With DFT (r2SCAN), we obtain for ThCrB4 (space group #55) a spectral bandwidth of optical hyperbolicity of 0.00 eV, a chroma C* of 3, a lightness L* of 72, a CIELAB a* of -1, a b* component in CIE L*a*b* color space of 3 and a lowest of the three principal plasma energies of 1.72 eV.

With r2SCAN+rVV10, averaged at 300 K, we obtain for chalcopyrite MgGeAs2 an average effective mass of holes of 0.36 m_e.